* SnCSi2O8 in P3: PBE formation energy -1.95 eV/atom
* Sc₃Ta₃Al₂N₂ in Amm2: MACE-MPA-0 (machine-learned potential) formation energy -0.78 eV/atom
* BaCd₂PAs in P4mm: r²SCAN formation energy -0.64 eV/atom
* Ba2ZrTiO6 in Fm-3m: PBE (remark: doubtful: it includes the strain energy of another functional's geometry) formation energy -3.17 eV/atom
* ordered Cd₀.₅Zn₀.₅O in P3m1: PBEsol formation energy -1.19 eV/atom
* FeCoGa₂ in P4/mmm: PBEsol formation energy -0.25 eV/atom
* Al₂GaP₃ in Cm: PBE formation energy -0.56 eV/atom
* RhPt₂Te₆ in C2/m: PBE formation energy -0.42 eV/atom
* NbMoN₂ in P3̄m1, P3̄m1 configuration, 62% heteroatomic pairs: PET-OMAD-S (machine-learned potential) formation energy -0.91 eV/atom
* ordered Hf₀.₆Zr₀.₄N in R3̄m: PBEsol formation energy -1.98 eV/atom
* PtPdZn₂ in Pmmm: PET-OMAD-S (machine-learned potential) formation energy -0.59 eV/atom
* Na₂NbBiO₆ in R3̄: MACE-MPA-0 (machine-learned potential) formation energy -1.90 eV/atom
* WTa₃N₄ in P3̄m1: WC (remark: doubtful: it includes the strain energy of another functional's geometry) formation energy -1.02 eV/atom
* ordered NiHf₀.₅Ti₀.₅O₃ in R3: PBE formation energy -2.19 eV/atom
* CdZrH₆ in R3̄m: PBE (remark: doubtful: it includes the strain energy of another functional's geometry) formation energy 0.02 eV/atom
* Os₂B₃C in Pmn2₁: r²SCAN+rVV10 (remark: doubtful: it includes the strain energy of another functional's geometry) formation energy 0.20 eV/atom